First-principles data

TASK run on C on Hf's site near the interface of monoclinic HfO2(001) on amorphous SiO2, interface 2 + 0.4 Å into m-HfO₂, 7 oxygen neighbours (remark: one site in one model; a metastable level in HSE06; includes a wider rearrangement of the stack; its depth differs with its charge; the same calculation in HSE06 missed its lab check) finished: Fermi level above the monoclinic HfO₂ VBM at which charge states -1 and -2 have equal formation energy = 2.43 eV